r2SCAN meta-GGA run on kononovite (NaMg(SO4)F), (130) surface, outermost layer 2 O, subsurface OF finished: outer atoms move out from slab middle (O) = -0.11 Å
r2SCAN meta-GGA run on Hf2Ge in I4/mcm, No. 140, (100) surface, outermost layer Hf, subsurface Ge finished: outer atoms move out from slab middle (Hf) = -0.19 Å
r2SCAN meta-GGA run on BaCaAu3 in Cmcm, No. 63, (001) surface, outermost layer BaCaAu3, subsurface BaCaAu3 finished: outer atoms move out from slab middle (Ba) = -0.10 Å, outer atoms move out from slab middle (Ca) = -0.25 Å
r²SCAN+rVV10 run on Zn(BF4)2 in C2/c, No. 15, (100) surface, outermost layer F, subsurface F and BF finished: outer atoms move out from slab middle (F) = 0.02 Å
r2SCAN meta-GGA run on Cu2Mg7O9 in P-1, No. 2, (12-2) surface, outermost layer Cu2Mg7O9, subsurface Cu2Mg7O9 finished: outer atoms move out from slab middle (O) = 0.05 Å, outer atoms move out from slab middle (Mg) = 0.00 Å, outer atoms move out from slab middle (Cu) = 0.07 Å
r2SCAN meta-GGA run on Ag2CdGeS4 in Pna21, No. 33, (110) surface, outermost layer CdGeS2, subsurface AgCdS finished: outer atoms move out from slab middle (Ge) = -0.74 Å, outer atoms move out from slab middle (Cd) = -0.87 Å
r²SCAN+U run on Y2VO5 in C2/c, No. 15, (20-1) surface, outermost layer O, subsurface O finished: outer atoms move out from slab middle (O) = -0.38 Å
r2SCAN meta-GGA run on Ag3BiSe4 in C2/m, No. 12, (42-1) surface, outermost layer Se, subsurface Ag3BiSe2 finished: outer atoms move out from slab middle (Se) = 0.78 Å